DFT results

[r2SCAN] monoclinic Mg4ScAl3Cr4S16(110) slab [P2/m]: specific surface energy = 0.70 J/m2
[r2SCAN] BiO(NO3) [Aem2], (100) surface: specific surface energy = 0.04 J/m2
[r2SCAN] tetragonal Ni9Ge4B2(321) slab [I-42m], no spin: specific surface energy = 1.61 J/m2
[r²SCAN+rVV10] monoclinic HfZr4O(11-1) slab [C2/c]: specific surface energy = 2.25 J/m2
[r²SCAN+D4] As2TeS6 [C2/m], (010) surface: specific surface energy = 0.22 J/m2
[r²SCAN+rVV10] trigonal Sc3Cu2Ga(01-12) slab [P-3m1]: specific surface energy = 1.68 J/m2
[r2SCAN] triclinic Ba3SrSb2O9(1-11) slab [P-1] (remark: perhaps lowered by a distortion): specific surface energy = 1.02 J/m2
[r2SCAN] tetragonal NbGa3(112) slab [I4/mmm]: specific surface energy = 1.36 J/m2
[r2SCAN] KLaTe4 [P4/nbm], (101) surface: specific surface energy = 0.40 J/m2
[r²SCAN+rVV10] tetragonal (XeF2)8(PF5)(IF5)7(110) slab [I4]: specific surface energy = 0.17 J/m2
[r2SCAN] HfZr2N4 [Pnma], (001) surface: specific surface energy = 1.46 J/m2
[r²SCAN+rVV10] inverse perovskite Sr3GeO(100) slab [Pnma]: specific surface energy = 0.75 J/m2
[r2SCAN] inverse spinel magnesium gallium oxide(001) slab [Imma]: specific surface energy = 1.49 J/m2
[r2SCAN] orthorhombic Ni3Pt(011) slab [Pmmm]: specific surface energy = 2.11 J/m2
[r2SCAN] tetragonal Zr5Hg3(110) slab [I4/mcm]: specific surface energy = 1.53 J/m2
[r2SCAN] Mg8Cd15SnS24 [P1], (10-1) surface: specific surface energy = 0.43 J/m2